First-principles data

According to HSE06, Sr2In2O5 (P4/mmm) has a theoretical energy gap of 1.57 eV. At the mTASK level, Pb4SeTe3 (P4/mmm) ((110) in-plane biaxial strain of +3%) shows a theoretical smallest valence-to-conduction band gap at the same k-point of 1.395 eV. At the PBEsol level, Ca2AsP3N8 (P1) shows a S-wave velocity of the polycrystalline material of 3.966 km/s and a Debye temperature from elastic constants of 571.7 K. According to PET-OMat-S (machine-learned potential), K3AgC4N4 (R3c) has a formation energy from the elements of -0.24 eV per atom. According to HSE06, Rb2KPdCl6 (I4/m) has a formation energy from the elements of -1.42 eV per atom. According to MACE-MPA-0 (machine-learned potential), MgTa2C (R3m) has a G_VRH of 56.71 GPa, an aggregate Young's modulus Y (VRH) of 149.3 GPa, a stiffness matrix element C11 of 256.6 GPa, a stiffness matrix element C12 of 112.5 GPa, a stiffness matrix element C13 of 78.14 GPa and a stiffness matrix element C33 of 191.6 GPa. According to GAM, BaPdSn2 (R-3m) has a density of electronic states g(E) within roughly 0.2 eV on either side of the Fermi level of 0.359 states/eV per atom and a ⟨vF⟩ of 5.620 10⁵ m/s. At the PBEsol+DMFT level, Ni8Al3C (P422) shows a theoretical energy gap of 0.00 eV. According to HSE06+D3(BJ), PoSe2 (C2/m) has a theoretical energy gap of 0.90 eV. According to PBEsol, CeFeGe3 (I4mm) has an average volume per atom of 17.6 A^3/atom. According to DD-r2SCANH, Ra2AsI (R-3m) (-2% uniaxial strain along [11-20]) has a theoretical smallest valence-to-conduction band gap at the same k-point of 2.376 eV. According to PBEsol, RbCdPBr3Cl3 (P1) has a lowest Γ-point phonon frequency excluding acoustic modes (imaginary reported as negative) of 21.94 1/cm, an average ε∞ of 3.396 and a directionally averaged long-wavelength refractive index of 1.843. At the vdW-DF2 level, O1-nickel dioxide (ε_[1-100] = -0.8%, uniaxial) (remark: doubtful: it relaxed to a cell whose proportions differ from the given one's by over 8%) shows a theoretical smallest valence-to-conduction band gap at the same k-point of 0.905 eV. According to rVV10, GeSe2 (P63mc) (-3% biaxial strain in the (0001) plane) has a density of electronic states g(E) within roughly 0.2 eV on either side of the Fermi level of 0.379 states/eV per atom, a strain-induced change in total energy of 11.14 meV/atom and a mean in-plane stress (negative in compression) of -2.804 GPa. At the r2SCAN level, Y2AgCu3 (P4mm) shows a formation energy from the elements of -0.18 eV per atom. According to PET-MAD-S 1.6 (machine-learned potential), TiMoAl (P6_3/mmc) has a lowest Γ-point phonon frequency excluding acoustic modes (imaginary reported as negative) of 68.71 1/cm. At the PET-OMAD-S (machine-learned potential) level, SnGeSi4 (Imm2) shows a G_VRH of 38.26 GPa, an aggregate Young's modulus Y (VRH) of 97.66 GPa, a Hill-averaged Poisson ratio of 0.276, a theoretical Vickers hardness (Hv, empirical model) of 5.777 GPa, a longitudinal sound speed in the polycrystalline material of 5.762 km/s and a S-wave velocity of the polycrystalline material of 3.203 km/s. According to vdW-DF-cx, Al3PAs2 (P6_3mc) (ε = -3% along [1-100], all other strain components zero) has a theoretical energy gap of 1.34 eV. According to r2SCAN, hexagonal Mn3Ge (P63/mmc) (+2.4% biaxial strain in the (0001) plane, other dimensions held) has an average distance from each atom to its closest neighbor of 2.709 Å, a d_min(Mn–first shell) of 2.709 Å and a longest Mn bond length in the first coordination shell of 2.827 Å. At the PBEsol level, NaGeAs (R3m) shows a G_VRH of 23.35 GPa, an aggregate Young's modulus Y (VRH) of 57.98 GPa, a stiffness matrix element C11 of 92.19 GPa, a stiffness matrix element C12 of 20.54 GPa and a stiffness matrix element C13 of 16.64 GPa. According to r2SCAN+D3(BJ)-ATM+SOC, RbCdCl3 (rubidium cadmium chloride) (P6_3/mmc) ((10-10) in-plane biaxial strain of +0.75%) has a theoretical energy gap of 4.20 eV. At the HSE06 level, In3Ga2P3As2 (Imm2) ((001) in-plane biaxial strain of +2%) (remark: without LO-TO splitting) shows a highest phonon wavenumber at q = 0 (without LO–TO splitting) of 339 1/cm. According to MACE-MPA-0 (machine-learned potential), BaNiSnSb (Cmcm) (remark: without LO-TO splitting) has a highest phonon wavenumber at q = 0 (without LO–TO splitting) of 197 1/cm. According to r2SCAN, Al3B2P3As2 (R3m) has a formation energy from the elements of -0.31 eV per atom.